DFT results

Within r2SCAN with semicore states, an In atom (bonded to 6 O at 2.08 to 2.34 Å) (the lower in coupling of 2 such) in indium gallium oxide (amorphous, 3 In per 1 Ga) (pristine, quenched model 4) (remark: such values missed their lab check, which had only other elements; a learned potential made the glass) is found to have an indium-115 quadrupolar coupling C_Q of -171 MHz.
Within GGA-PBEsol, molybdenum segregated at the Ru(0001)∥Si-terminated 3C-SiC(111) coincidence interface (1 solute per 0.76 nm², 4:3 surface unit cell match, twist angle 30°, SiC strain 1.4% and 1.4%) (remark: the same calculation in r2SCAN missed its lab check; an idealized interface, with no sites tried inside the SiC) is found to have a Rice-Wang change in work of separation per solute atom, solute on the Ru fracture surface (negative if embrittling) of 0.15 eV.
MeSH adsorbed on amorphous HfO2 with 6.7 OH per nm² (not dissociated, surface concentration 0.84E14 cm-2) was studied in r2SCAN+rVV10 (remark: one small patch, and a learned potential made the glass), where its shortest S_ads–Hf_surf bond distance equals 2.96 Å, its maximum adsorption-induced S–H bond length change equals 0.008 Å, its maximum adsorption-induced C–H bond length change equals 0.002 Å and its maximum adsorption-induced S–C bond length change equals 0.001 Å.
the reaction Ru(MeCp)2* + O* → Ru(cyclo[C(CH2)CHCHCHCH])(MeCp)* + OH* on Ru(0001) was studied in rev-vdW-DF2 (remark: this method missed its lab check), where its energy barrier measured from the isolated adsorbed reactants equals 1.45 eV.
Within rev-vdW-DF2 with HSE06 band edges, interstitial cobalt in orthorhombic tritantalum pentanitride (μ_i = μ_i(pure element) for every species) (remark: a lower state may be missing; not checked against measurements) is found to have a midgap formation energy of 0.54 eV and a preferred defect charge q with the electron chemical potential at mid-gap of 1 e.
Within B3LYP-D4/C-PCM, the third transition state in the aqueous cleavage of the Si-Si bond of Si(SiH3)2(OH)-SiH3 (a cluster model of silicon) by F⁻ (6 further explicit waters, etchant at 1 mol/L, associative path; at this point: H transfer) is found to have a Si(central)–Si(leaving) bond length of 4.103 Å and a magnitude of the imaginary frequency ν‡ of 475 1/cm.
Cleavage through a sheet of Ga on Al sites in the (10-10) plane of AlN in P63mc (wurtzite structure, 1.62 Ga per nm² or 1 per 4 primitive cells of the plane, neutral cell, cut between atomic planes 1.79 Å apart, with Al and N outermost on both sides, with Ga in the crystal before cleaving) was studied in r²SCAN (remark: on a k-mesh that may miss the band edges), where its calculated effective band gap counting any in-gap defect levels equals 4.83 eV.
the gas-phase reaction Si(CH3)3(NHSi(CH3)3) + Si(OH)2(OSiH3)2 → Si(CH3)3(OSi(OH)(OSiH3)2) + Si(CH3)3(NH2) (second reactant: a molecular model of a geminal silanol; surface modeled: silica) was studied in transition-state theory with Eckart tunneling on ωB97M-V//ωB97X-D3(BJ) (remark: not checked against measurements), where its log10 of the fraction of collisions leading to reaction at 100 °C (high-pressure limit) equals -16.5, its log10 of the fraction of collisions leading to reaction at 200 °C (high-pressure limit) equals -14.9, its log10 of the fraction of collisions leading to reaction at 300 °C (high-pressure limit) equals -13.9 and its log10 of the fraction of collisions leading to reaction at 400 °C (high-pressure limit) equals -13.2.
Within HSE06 on r2SCAN+rVV10 geometries, ZrO2 in the tetragonal P42/nmc structure with Mg replacing 3.12% of the cations, charge-balanced by vacancies on 1.56% of the O sites (epitaxial constraint: polar phase (111), biaxial strain +2%, orientation of lowest energy for this phase, 1 SQS, Zr31MgO63) (remark: the same calculation in r2SCAN+rVV10 missed its lab check; the tetragonal cell is distorted, and is tetragonal only on average) is found to have a ΔE vs. polar Pca21 film of 5.9 meV per formula unit.
Within r2SCAN+rVV10, the reaction Hf-O-H* + GaMe3 → Hf-O-GaMe2* + CH4 (next cycle's ligand exchange; following O-H* + HfCl4 → O-HfCl3* + HCl and then O-HfCl3* + H2O → O-HfCl2(OH)* + HCl and then O-HfCl2(OH)* + H2O → O-HfCl(OH)2* + HCl and then O-HfCl(OH)2* + H2O → O-Hf(OH)3* + HCl; the grafted Hf is bonded to one O and one OH of the surface) on α-cristobalite SiO2(101) with 4.9 single silanols per nm² (1.63 nm² cell) is found to have a zero-point energy correction to the activation energy from the adsorbed state of -0.08 eV, a zero-point energy correction to the transition-state energy relative to the separated reactants of -0.01 eV, a ZPE correction to the adsorption energy of the unreacted adsorbed state of 0.07 eV and a ΔZPE of reaction (separated reactants → separated products) of 0.07 eV.
Within ωB97M-V/SMD//B3LYP-D4, the third transition state in the aqueous oxidation of the Ge-Si bond of Ge(SiH3)F2-SiH3 (a cluster model of SiGe) by HO2⁻ (3 further explicit waters, etchant at 1 mol/L, multistep oxidation; at this point: Ge-O forms and O-O breaks) is found to have a net atomic charge of the germanium centre from intrinsic atomic orbitals of 0.59 e, a partial charge on the leaving silicon from intrinsic atomic orbital analysis of 1.03 e and a WBI of the forming Ge–O bond of 0.19.
Within r2SCAN on r2SCAN+rVV10 geometries, a surface Si atom (bonded to 2 Si, and to 2 F of the adsorbate; 1.1 Å above the adsorbate-free surface's top heavy atom) beside reacted F2 (split into 2 × F (on Si)) on H/Si(110) (1 ML, one H on each top Si) (surface coverage 0.80 nm⁻²) (remark: other products may be lower) is found to have a ground-state QTAIM charge of Si of 1.45 e and a final-state partial charge on Si from Bader analysis, including the charge of the core hole of 0.94 e.
polar orthorhombic (Pca21) HfO2 with Sr on 3.12% of the cation sites and compensating vacancies on 1.56% of the O sites (stress-free, one quasi-random Hf31SrO63 cell) was studied in GGA-PBEsol (remark: not checked against measurements), where its cell length a equals 5.240 Å, its cell length b equals 5.023 Å and its c lattice parameter equals 5.065 Å.
The reaction HfCl4 → HfCl3* + Cl* at a full inhibitor layer of acetic acid (bound by AcOH + OH* → C2H3O2* + H2O; 5.7 per nm²) on OH-covered wurtzite CoO(0001) (5.7 bridging OH/nm²) as a model for the native oxide on Co (supercell area of 1.40 nm²) was studied in HSE06-D3(BJ)//r2SCAN+rVV10 (remark: not checked against measurements; in the adsorbed product the ligand only bridges to the surface), where its adsorbed-product state energy with respect to the isolated reactants equals 0.30 eV.
gaseous MgH2 was studied in PBE0-D3(BJ), where its permanent dipole moment equals 0.00 D, its HOMO level equals -7.20 eV, its calculated E_gap (HOMO-LUMO) equals 6.53 eV, its zero-point vibrational energy equals 24.7 kJ/mol, its standard molar entropy at 298 K equals 195 J/(mol K) and its ω of the strongest IR band (harmonic) equals 448 1/cm.
Within r²SCAN, chromium replacing strontium in cubic perovskite strontium titanium trioxide is found to have a no. of unpaired e⁻ (charge +4) of 0.0, a no. of unpaired e⁻ (charge +3) of 1, a no. of unpaired e⁻ (charge +1) of 3, a no. of unpaired e⁻ (charge 0) of 4, a m_loc(Cr), q = +3, PAW-sphere projection of 1.06 Bohr magnetons and a m_loc(Cr), q = +1, PAW-sphere projection of 2.63 Bohr magnetons.
Within RPBE, Cl at the coherent Ir(111)/Ru(0001) interface (A = 0.77 nm² per solute, coincidence lattice of 1:1 surface meshes, azimuthal rotation 0°, Ru strained by 0.5% and 0.5%) (remark: the same calculation in r2SCAN missed its lab check; an idealized interface, with no sites tried inside the Ru; the conductor would break within itself first) is found to have a Rice-Wang change in work of separation per solute atom, solute on the Ir fracture surface (negative if embrittling) of -5.26 eV.
The band of the Si-N stretch of NH2 bonded to Hf and Si (mixed with the motion of the slab's own bonds; one mode per cell) at the reacting site after the step N-H* + Hf(NEtMe)4 → N-Hf(NEtMe)3* + HNEtMe on β-Si3N4(0001) surface terminated with 6.0 NH2 and 6.0 NH per nm² (simulation cell of 1.5 nm²) was studied in GGA-PBEsol (remark: such values missed their lab check in r2SCAN+rVV10; the product may have lower forms), where its harmonic frequency equals 779 1/cm.
the gas-phase ligand exchange BBr3 + SiH2Cl2 → BBr2Cl + SiH2BrCl was studied in transition-state theory with Eckart tunneling on PW6B95-D3(BJ)//ωB97X-D3(BJ) (remark: not checked against measurements), where its base-10 logarithm of the limiting high-pressure rate constant k_∞ in cm³ molecule⁻¹ s⁻¹ at 100 °C equals -29.7, its base-10 logarithm of the limiting high-pressure rate constant k_∞ in cm³ molecule⁻¹ s⁻¹ at 200 °C equals -26.5, its base-10 logarithm of the limiting high-pressure rate constant k_∞ in cm³ molecule⁻¹ s⁻¹ at 300 °C equals -24.4 and its base-10 logarithm of the limiting high-pressure rate constant k_∞ in cm³ molecule⁻¹ s⁻¹ at 400 °C equals -23.0.
Within rev-vdW-DF2, AlBr3 adspecies on the Al termination of Al3Ti(110) is found to have a change in zero-point vibrational energy (ZPVE) upon adsorption of 0 eV, a net Bader charge of the adsorbate of -1.20 e, a Δφ on adsorption at 1.4 nm² per adsorbate of 0.55 eV and a highest unscaled harmonic adsorbate frequency ω_max of 346 1/cm.
Within r²SCAN, a free-standing 4.04 nm thick (111) film of cubic nickel disilicide (NiSi2) in Fm-3m, cubic (atomic layers: 39, termination: Si on Ni (both faces), unrelaxed first interlayer spacing: 0.78 Å, temperature: 300 K, current direction: [1-21]) (remark: not checked against measurements) is found to have a ballistic conductance per unit width of 25.1 G₀/nm, a ballistic conductance per unit cross-sectional area of 0.481 ×10¹⁵ S/m², a ballistic conductance per area normalized to the bulk value of 0.841 and a conductivity ratio σ/σ_bulk assuming equal, constant relaxation times of 0.710.
Within HSE, fluorine replacing oxygen complexed with a vacant oxygen site in sapphire (aluminum(III) oxide) (charge 0, spin 1/2, about C1 symmetry, nucleus: O with 4 Al at 1.85 to 2.02 Å, 3.05 Å from the atom with the most spin) is found to have a ¹⁷O A-tensor eigenvalue of smallest magnitude of -34.8 MHz, a ¹⁷O A-tensor eigenvalue of intermediate magnitude of -35.5 MHz, a largest-magnitude principal value of the ¹⁷O hyperfine tensor of -51.3 MHz and a core-polarization contribution to the ¹⁷O isotropic hyperfine coupling constant of 3.38 MHz.
the gas-phase reaction Ge2H6⁻ → GeH2(GeH3)⁻ + H was studied in ωB97M-V//ωB97X-D3(BJ) (remark: not checked against measurements; the ion is at best metastable), where its E_diss at 0 K equals 1.11 eV.
germanium-doped, cation-deficient GaN, hexagonal BN-like polymorph with planarity enforced, 6.25% dopant and 2.08% compensating vacancies on cation sites (cell and ions relaxed to zero stress, single Ga44Ge3N48 SQS cell) was studied in r2SCAN+rVV10 (remark: not checked against measurements), where its cell length a equals 3.292 Å and its c lattice parameter equals 4.715 Å.
A free-standing 0.41 nm thick (111) film of Cu in Fm-3m (2 atomic layers, 300 K, current along [1-21]) was studied in r²SCAN (remark: not checked against measurements), where its Sharvin conductance per width G_Sh/W at a Fermi-level offset of -0.2 eV equals 5.95 G₀/nm, its Sharvin conductance per width G_Sh/W at a Fermi-level offset of -0.1 eV equals 6.36 G₀/nm, its Sharvin conductance per width G_Sh/W at a Fermi-level offset of +0.1 eV equals 6.61 G₀/nm and its Sharvin conductance per width G_Sh/W at a Fermi-level offset of +0.2 eV equals 6.84 G₀/nm.
undoped tetragonal ZrO2 (P42/nmc) with charge-uncompensated vacancies on 3.12% of O sites (in its most stable orientation for a coherent match to the (111) plane of the polar polymorph under +2% biaxial strain, Zr32O62 supercell) was studied in r2SCAN+rVV10 (remark: this method missed its lab check; functionals disagree widely), where its mean static relative permittivity at constant strain equals 66.2, its clamped out-of-plane static dielectric constant, with the fourfold axis tilted about 55° from the normal equals 31.9, its smallest eigenvalue of the static ε_r tensor at zero strain change equals 18.0, its intermediate principal low-frequency dielectric constant at constant strain, ionic plus electronic equals 41.8 and its highest principal component of the static clamped-strain permittivity equals 138.9.
Within PBE0-D3(BJ), the gas-phase reaction Ir(acac)(cod) → Ir(cyclo[CH2CH2CHCHCH2CHCHCH])(acac) + H (acac: acetylacetonate, cod: 1,5-cyclooctadiene) (remark: not checked against measurements) is found to have a ΔH_rxn at 298 K of 365.4 kJ/mol and a reaction entropy change, ΔS_r, at 298 K and 1 bar of 130 J/(mol K).
electron-attachment-induced OH loss from gas-phase B2(OH)4 giving HOBB(OH)2⁻ (parent molecule: tetrahydroxydiboron) was studied in r2SCAN-D4//ωB97X-D3(BJ) (remark: not checked against measurements; a ground state's spin is unsure), where its E_th (thermochemical, 0 K) equals 6.10 eV.
the Si-site vacancy at the Lu-terminated surface of the CrB-type LuSi(010) slab (bulk-terminated, minimum-surface-energy termination) was studied in GGA-PBEsol (remark: the same calculation in r2SCAN missed its lab check on pure metals' adatoms; uses lower magnetic states in which it wasn't relaxed; this ideal face wouldn't be stable in equilibrium), where its E_m∥, migration barrier in the [001] direction equals 2.96 eV, its activation energy for diffusion along [001] (formation + migration), stoichiometric crystal at 300 °C equals 4.76 eV, its hopping barrier across [001] equals 3.23 eV and its activation energy for diffusion perpendicular to [001] (formation + migration), stoichiometric crystal at 300 °C equals 5.03 eV.
TaBr5 + Al(CH3)2Cl → TaBr4Cl + Al(CH3)2Br (gas-phase ligand exchange) was studied in collision-limit rate theory on PBE0-D3(BJ)//ωB97X-D3(BJ) (remark: not checked against measurements; no saddle was found, and the real rate may be far lower), where its base-10 logarithm of an upper limit to the limiting high-pressure rate constant k_∞ in cm³ molecule⁻¹ s⁻¹ at 100 °C equals -9.7, its base-10 logarithm of an upper limit to the limiting high-pressure rate constant k_∞ in cm³ molecule⁻¹ s⁻¹ at 200 °C equals -9.7, its base-10 logarithm of an upper limit to the limiting high-pressure rate constant k_∞ in cm³ molecule⁻¹ s⁻¹ at 300 °C equals -9.6 and its base-10 logarithm of an upper limit to the limiting high-pressure rate constant k_∞ in cm³ molecule⁻¹ s⁻¹ at 400 °C equals -9.6.
Within HSE, F on O's site in a stack of amorphous SiO2 between Ru(0001) electrodes with 1.1 more O per nm² (in a-SiO2, 4.6 Å from the outermost atomic plane of the electrode at interface 1, coordinated by 2 Si, 10.5×10¹³ cm⁻²) (remark: one site in one model; includes a wider rearrangement of the stack; includes a false magnetism of the electrode; only its sign was checked against measurements) is found to have a Δφ_bn (positive if EWF rises) of 0.27 eV.
Cl⁺ elimination from TaCl2Br2⁺ in vacuum to yield TaClBr2 was studied in ωB97M-V//ωB97X-D3(BJ) (remark: not checked against measurements; a ground state's spin is unsure), where its E_diss at 0 K equals 10.28 eV.